Simulation summary

With DFT-PBEsol, we obtain for NiAs-type IrSn (under biaxial strain of +1.5% in the (11-20) plane) a lowest optical-branch frequency at the BZ center (negative for an imaginary mode) of 101.2 1/cm.
Calculations on alpha-quartz GeO2 with PET-MAD-S 1.6 (machine-learned potential) yield a lowest optical-branch frequency at the BZ center (negative for an imaginary mode) of 117.9 1/cm.
Calculations on 1T-HfSe2 (sheared by +4.5% between the [1-100] and [0001] axes) with optB86b-vdW yield a lowest optical-branch frequency at the BZ center (negative for an imaginary mode) of 90.64 1/cm.
Calculations on WMo2S4Te2 [Cm] (+2% uniaxial strain along [010]) with r²SCAN+D3(BJ) yield a lowest optical-branch frequency at the BZ center (negative for an imaginary mode) of 90.24 1/cm.